* pristine Ta(110), C atom (in C4F2; bonded to F and C, and to 3 Ta of the surface) of reacted hexafluorobutadiene (split into 4 × F (on Ta) and C4F2 (on Ta)), coverage 0.81 per nm²: r2SCAN on r2SCAN+rVV10 geometries (remark: other products may be lower) ground-state QTAIM charge of C -0.06 e, Q_Bader of C (final state, incl. core-hole charge) -0.72 e, number of electrons gained by the adsorbate on core-hole formation from Bader analysis, which overestimates the charge transfer 0.92
* pristine Ru(0001), C atom (bonded to O and Co, and to 2 Ru of the surface) of intact adsorbed Co(CO)3(NO), coverage 0.99 per nm²: r2SCAN on r2SCAN+rVV10 geometries (remark: partly dissociated, with a bond stretched by over 18%) ground-state QTAIM charge of C 0.60 e, Q_Bader of C (final state, incl. core-hole charge) -0.10 e, number of electrons gained by the adsorbate on core-hole formation from Bader analysis, which overestimates the charge transfer 1.05
* 4H-silicon carbide, Ti-vacancy pair (TiSi–VC), 4H polytype, charge -2, on the C site with 4 Si at 1.88 to 1.90 Å and the Si site with 4 C at 1.88 to 1.89 Å, atom: C with 3 Si at 1.85 to 1.86 Å and 1 Ti at 2.19 Å, 2.2 Å from the defect: DFT-r2SCAN C Bader charge q (ground state) -2.58 e, shift in the QTAIM atomic charge of C from its value in the defect-free crystal 0.15 e
* surface-hydroxylated m-HfO2(001) (7.6 OH_br/nm²), C atom (in C11H24HfN3; bonded to 3 H and N; C-N 1.46 Å; one of 4 alike) of reacted HfCp(NMe2)3 (turned into C11H24HfN3 (with H from the slab, on Hf and O)), coverage 0.95 per nm²: r2SCAN on r2SCAN+rVV10 geometries (remark: other products may be lower) ground-state QTAIM charge of C 0.40 e, Q_Bader of C (final state, incl. core-hole charge) -0.76 e, number of electrons gained by the adsorbate on core-hole formation from Bader analysis, which overestimates the charge transfer 0.12, initial-state C 1s CLS range over like atoms (max − min) 0.43 eV
* bare bixbyite Y2O3(111), C atom (bonded to H and 2 O, and to O of the surface) of intact adsorbed HCOOH, coverage 0.52 per nm²: r2SCAN on r2SCAN+rVV10 geometries (remark: at best metastable, as a reacted form is lower) ground-state QTAIM charge of C 1.57 e, Q_Bader of C (final state, incl. core-hole charge) 0.45 e, number of electrons gained by the adsorbate on core-hole formation from Bader analysis, which overestimates the charge transfer 0.66
* clean (0001) face of Al2O3 in the alpha phase, C atom (bonded to 3 H and C; C-C 1.54 Å) of intact adsorbed Ta(NtBu)(NEt2)3, coverage 0.73 per nm²: r2SCAN on r2SCAN+rVV10 geometries (remark: partly dissociated, with a bond stretched by over 18%) ground-state QTAIM charge of C -0.07 e, Q_Bader of C (final state, incl. core-hole charge) -1.15 e, number of electrons gained by the adsorbate on core-hole formation from Bader analysis, which overestimates the charge transfer 0.13
* WSi2 in I4/mmm, C migration by the interstitial mechanism, at the highest saddle for diffusion within the (001) plane, C next to 2 Si and 2 W, host Si displaced off the lattice sites: DFT-r2SCAN Bader charge on C -1.86 e, QTAIM atomic basin volume of C 10.5 Å³
* β-Si3N4(10-10) (4.5 NH2/nm², 4.5 NH/nm²), C atom (bonded to 3 H and Ga; C-Ga 2.00 Å; one of 2 alike) of intact adsorbed GaMe3, coverage 0.76 per nm²: r2SCAN on r2SCAN+rVV10 geometries ground-state QTAIM charge of C -0.36 e, Q_Bader of C (final state, incl. core-hole charge) -1.20 e, number of electrons gained by the adsorbate on core-hole formation from Bader analysis, which overestimates the charge transfer 0.10